First-principles data

DFT-r2SCAN run on H_i defect in amorphous In-Zn oxide, cation ratio In:Zn = 2:1, 168-atom supercell, sample 5 (remark: a learned potential made the glass; the activation energy is too high, to judge by measurements) finished: migration energy for long-range transport measured from the global-minimum site, charge state +1 = 1.31 eV
HSE06 (relaxed in HSE06) run on interstitial O in amorphous In-Ga-Zn-O with an In:Ga:Zn atomic ratio of 1:3:6, at a site where it rests at charge 0 as a peroxide ion, with O bonded to Zn at 1.92 Å, Zn at 1.95 Å, Zn at 2.24 Å, and O bonded to Zn at 1.98 Å, Zn at 2.10 Å, Fermi level at the conduction band minimum, against ½O2 (remark: a learned potential made the glass; not checked against measurements, and a related check on crystals missed; one site in one model; includes a lasting rearrangement of the glass) finished: energy of formation for charge state -1 = 0.51 eV, energy of formation for charge state -2 = -1.05 eV
r2SCAN+rVV10 on r2SCAN geometries run on an extra Al atom in organosilicate glass (SiCOH) with two methyl groups to three Si, charge +2, Fermi level at mid-gap, mean over cells' lowest sites (remark: not checked against measurements; the glass is a bond-switching model) finished: solution energy relative to bulk Al = 3.32 eV, insertion energy relative to an isolated Al atom = -0.42 eV
LAK on r2SCAN geometries run on amorphous In-Ga-Zn-O (In:Ga:Zn = 3:1:1), O atom (neighbours Zn at 1.91 Å (which has 4 O), In at 2.10 Å (6 O), In at 2.14 Å (5 O); 2.8 Å from the defect) at interstitial H (charge -1; as H on metal; nearest metals Zn at 1.7 Å, In at 1.9 Å, Zn at 2.3 Å, In at 2.7 Å and In at 3.3 Å) (remark: such values missed their lab check; a learned potential made the glass; usually not the lowest form at this charge; includes a lasting rearrangement of the glass) finished: ¹⁷O NMR quadrupolar coupling parameter C_Q = 4.69 MHz, η_Q = 0.76
ωB97M-V/C-PCM//B3LYP-D4 run on F⁻-induced Si–N bond scission in Si(NHSiH3)2(OH)-NHSiH3 (a cluster representing silicon nitride) in water, 3 extra explicit H2O, [etchant] = 1 M, associative pathway (remark: this method missed its lab check; in ωB97M-V/SMD it lies below a neighboring minimum, so is no barrier from that side) finished: relative free energy of the second transition structure (H transfer) at 25 °C, with the sum of the isolated reactants set to zero = 58.4 kJ/mol, ΔG‡ for Si-N cleavage with H transfer via TS3 measured from the separated reactants at 25 °C = 63.5 kJ/mol
HSE06 + Boltzmann transport with a constant mean free path run on TiBe12 in I4/mmm, r2SCAN structure (remark: not checked against measurements) finished: orbital magnetoresistance with the field perpendicular to the current (three-axis average, field × mean free path = 100 T nm) = 1.4 %, orbital magnetoresistance with the field perpendicular to the current (three-axis average, field × mean free path = 1000 T nm) = 44 %, orbital magnetoresistance with field parallel to current (average of three axes, B times mean free path = 100 T nm) = 0.98 %, orbital magnetoresistance with field parallel to current (average of three axes, B times mean free path = 1000 T nm) = 28 %
scalar-relativistic r2SCAN run on an isolated pair of neutral Li and Hf atoms, lowest electronic state found finished: ΔE from the lowest to the next-lowest electronic configuration found at R = 0.25 Å = 0.73 eV, ΔE from the lowest to the next-lowest electronic configuration found at R = 0.3 Å = 0.39 eV, ΔE from the lowest to the next-lowest electronic configuration found at R = 0.35 Å = 0.02 eV, ΔE from the lowest to the next-lowest electronic configuration found at R = 0.4 Å = 0.33 eV, ΔE from the lowest to the next-lowest electronic configuration found at R = 0.45 Å = 0.10 eV, ΔE from the lowest to the next-lowest electronic configuration found at R = 0.5 Å = 0.14 eV
PBE0-D3(BJ)/SMD//B3LYP-D4 run on the aqueous cleavage of the Si-O bond of Si(OH)3-OGa(OH)2(H2O) (a cluster model of a silicate of Ga) by acid hydrolysis with H3O⁺, 3 further explicit waters, etchant at 1 mol/L, associative path (remark: this method missed its lab check; in ωB97M-V/SMD it lies below a neighboring minimum, so is no barrier from that side; includes the metal's uptake of water; the metal may hold too few waters; forms with a further bridge, which can be much lower, were left out) finished: ΔG‡(TS1) vs. separated reactants (Si–O formation, 25 °C) = 48.8 kJ/mol
r2SCAN+rVV10 run on O/RuAl(110) with 8.0 O atoms nm⁻² adsorbed on the originally clean surface, 1.00 nm² supercell (remark: a rebuilt layer, which a real surface needn't reach; r2SCAN+rVV10's magnetism here may be an artefact; this method missed its lab check on level shifts) finished: work function Φ = 4.97 eV, work function change relative to the unmodified surface = 0.14 eV
HSE06 ΔSCF on r2SCAN+rVV10 geometries run on amorphous SiO2 with 4.1 OH per nm², C atom (bonded to 3 H and Al) of intact adsorbed AlMeCl2, coverage 0.69 per nm² (remark: not checked against measurements; one small patch, and a learned potential made the glass; the surface is metastable, as it has a lower form) finished: core-level C 1s binding-energy shift (relative to C bonded to 3 H and Al in gaseous AlMeCl2) = -1.33 eV
detailed balance with unit sticking on optB88-vdW//rev-vdW-DF2 run on NiCp(NO) adsorbed on Ni(111) (remark: the same calculation in rev-vdW-DF2 missed its lab check on binding energies) finished: desorption rate constant at 200 °C, log10(k/s⁻¹) = -6.1, desorption rate constant at 300 °C, log10(k/s⁻¹) = -2.0, desorption rate constant at 400 °C, log10(k/s⁻¹) = 0.8
transition-state theory on r2SCAN+rVV10 run on bare Ru(0001), bis(ethylcyclopentadienyl)ruthenium adsorbed on a full inhibitor layer of benzaldehyde (bound by benzaldehyde → C7H5O* + ½ H2; 2.5 per nm²), less one molecule per cell,, 1.57 nm² cell (remark: not checked against measurements; with estimated vibrations) finished: Arrhenius parameter E_a of molecular desorption at 250 °C = 1.12 eV, log10 of the desorption prefactor of the molecularly adsorbed species in s⁻¹ at 250 °C = 18.2, log10(k_des/s⁻¹) for molecular desorption at 150 °C = 4.9, log10(k_des/s⁻¹) for molecular desorption at 250 °C = 7.5, log10(k_des/s⁻¹) for molecular desorption at 350 °C = 9.2